First-principles data

* CuGe₂As₃ (space group Cm), S replacing As (next to 2 Cu and 2 Ge), 1-in-15 replacement: PBEsol substitution energy -0.27 eV
* FePd₃ (space group I4/mmm), neutral Pd vacancy (site 1 of 3), periodic cell with 32 atoms: HSE06 N(E) within ~0.4 eV of EF 0.375 states/eV per atom, spin polarisation near the Fermi level -46.78 %, total magnetic moment per cell 35.5 μ_B, maximum local spin moment 3.835 μ_B
* SrRuZnP (space group P4/nmm): PBEsol N(E) within ~0.4 eV of EF 0.453 states/eV per atom
* Li₂GeS₃ (space group Imm2): N12 V/N 19.6 A^3/atom
* Mn2GeSe4 (space group I-42m), (101) surface, 15.2 Å film: HSE06 (remark: not the ground state) magnetization M 1.43 μ_B/atom
* TiNbAu (space group P4/nmm): HSE06 N(E) within ~0.4 eV of EF 0.705 states/eV per atom
* Ga₃NP₂ (010) (space group Imm2), 16.4 Å thick film: HSE06 VBM depth below vacuum 5.71 eV
* Mg₁₄YSc (space group P4/mmm), neutral O interstitial, 64 atoms per supercell, pure elements as reference: PBEsol energy of formation -4.51 eV
* HfAgZn (space group P-6m2), (11-20) surface, 11.3 Å film: PBEsol mean nearest-neighbour (NN) spacing 2.705 Å, geometric slab thickness excluding atomic radii 9.310 Å, shortest nearest-neighbor distance 2.549 Å
* Ba2P (space group Fd-3m): PET-OMAD-S (machine-learned potential) bulk modulus 29 GPa
* La2TaN3O (space group Immm), (100) surface, 7.9 Å film: HSE06 E_surf 1.17 J/m^2
* Y6LuGaO (space group F-43m): SevenNet-l3i5 (machine-learned potential) E_f -0.77 eV atom⁻¹
* LaYBiTe (space group R3m), Se replacing Te, 1-in-7 replacement: HSE06 substitution energy -0.55 eV
* Zr₂GaC (space group R3m): HISS N(E) within ~0.2 eV of EF 0.219 states/eV per atom, avg. Fermi velocity vF 6.786 10⁵ m/s
* ordered Mg₀.₂Cd₀.₄Zn₀.₄Se (space group R3m): r²SCAN+D3(BJ)-ATM direction-averaged hole mass mh (harmonic mean) 0.392 m0
* PbGe₁₁O₁₆ (space group C222): PBEsol direction-averaged hole mass mh (harmonic mean) 1.012 m0, alloy formation enthalpy from the P42/mbc parent compounds Pb₃O₄ and Ge₃O₄ 87.73 meV per atom